{"compound": "Sc4HfN4", "space_group": "R-3m", "system": "neutral N vacancy (next to 3 Hf and 3 Sc), 36-atom cell", "method": "r2SCAN+SOC", "D(E) averaged from about 0.4 eV below to about 0.4 eV above EF [states/eV per atom]": 0.355}
{"compound": "monoclinic Y3Pd4Ga4", "space_group": "C2/m, monoclinic", "system": "gallium-site tin (Sn_Ga), 1 of 12 replaced", "method": "HSE06", "D(E) averaged from about 0.4 eV below to about 0.4 eV above EF [states/eV per atom]": 0.444}
{"compound": "rhombohedral Y8BiTe4Se3", "space_group": "R-3m, rhombohedral", "system": "neutral antisite tellurium on the selenium sublattice (Te_Se), cell size N_atoms = 32", "method": "PBEsol", "D(E) averaged from about 0.4 eV below to about 0.4 eV above EF [states/eV per atom]": 0.456}
{"compound": "Ge5Si2C", "space_group": "Cmm2", "method": "r2SCAN", "remark": "doubtful", "D(E) averaged from about 0.4 eV below to about 0.4 eV above EF [states/eV per atom]": 0.065}